Simulation summary

According to r²SCAN, YIrSi2 in Immm has a density of states at the Fermi energy including spin-orbit interaction of 0.34 per eV per atom and a cohesive energy including spin-orbit coupling of 5.95 eV atom⁻¹.
According to r2SCAN+rVV10, BaMg2As2 in Fddd has an effective hole mass parallel to a of 0.38 m₀, a m*h,∥c of 0.45 m₀ and a mh* along b of 3.0 m₀.
According to r²SCAN, CaPtO3 in P6_322 has an electron DOS mass mde of 13 m₀, a NC (300 K) of 1.2e+21 cm^-3, an energy of the next conduction band above the lowest one of 0.00 eV, an effective mass of a hole (m*h) of 3.2 m₀, a hole density-of-states effective mass of 9.7 m₀ and a Nv at 300 K of 7.6e+20 cm^-3.
At the r2SCAN+rVV10 level, Ca3BiP in Pnma shows a volume of 31.0 Å³/atom.
According to r²SCAN, Ca2LaS3 in P-3m1 has a dNN(Ca–S) of 2.85 angstrom and a dNN(La–S) of 2.94 angstrom.
According to r²SCAN, SrCa2PuO6 in R3 has an electron DOS mass mde of 23 m₀, a NC (300 K) of 2.8e+21 cm^-3, a splitting between the lowest CB and the next like-spin CB of 0.00 eV, a separation between Ec↑ and Ec↓ of 0.63 eV, an effective mass of a hole (m*h) of 31 m₀ and a hole density-of-states effective mass of 18 m₀.
According to r²SCAN, HfTa3B4 in Pmm2 has an occupation n_5d per Hf atom of 3.1, a centroid of the occupied Hf 5d PDOS (EF = 0) of -2.72 eV, an occupation n_5d per Ta atom of 3.9, a centroid of the occupied Ta 5d PDOS (EF = 0) of -2.95 eV, an occupation n_2p per B atom of 2.5 and a centroid of the occupied B 2p PDOS (EF = 0) of -4.28 eV.
According to HSE06, Cs2AgSrF6 in I4/mmm has a max abs(m) in Ag atomic spheres of 0.64 μ_B and a max abs(m) in F atomic spheres of 0.10 μ_B.